{"compound": "silicon monoselenide (SiSe)", "space_group": "No. 36", "method": "HSE06", "high-frequency dielectric constant": 6.92, "refractive index n": 2.63, "birefringence Δn": 0.450, "electronic zero-frequency reflectivity R(0)": 0.202, "electronic polarizability α_e [Å³ per formula unit]": 7.73}